{"formula": "pristine (100) surface of TiN", "case": "reaction MoO2Cl2 → MoO2Cl* + Cl* at a full inhibitor layer of iodoethane (bound by EtI → C2H5* + I*; 1.7 per nm²), 1.78 nm² supercell, gas pressure 10 Pa", "xc": "transition-state theory on optB88-vdW//r2SCAN+rVV10", "remark": "not checked against measurements; the product can fall back, so it assumes a further step that takes 1 s; with estimated vibrations", "log10 of the net rate per site in s⁻¹, ignoring competing reactions (250 °C)": -1.5, "log10 of the net rate per site in s⁻¹, ignoring competing reactions (400 °C)": -1.0, "log10 of the net rate per site in s⁻¹, ignoring competing reactions (550 °C)": -0.6}
{"formula": "aminated m-HfO2(001) with 3.8 bridging NH2/nm² and 3.8 bridging OH/nm²", "case": "reaction [C6H6N]* + MoO2Cl2 → Cl* + [C6H6N]MoO2Cl at a full inhibitor layer of aniline (bound by aniline + NH2* → C6H6N* + NH3; 3.8 per nm²), less one molecule per cell,, 1.06 nm² supercell, gas pressure 10 Pa", "xc": "transition-state theory on optB88-vdW//r2SCAN+rVV10", "remark": "not checked against measurements; in the adsorbed product the ligand only bridges to the surface; no saddle was found; the products lie above the transition state; the slab has a lower form; with estimated vibrations", "log10 of the net rate per site in s⁻¹, ignoring competing reactions (250 °C)": 0.2, "log10 of the net rate per site in s⁻¹, ignoring competing reactions (400 °C)": 1.3, "log10 of the net rate per site in s⁻¹, ignoring competing reactions (550 °C)": 1.9}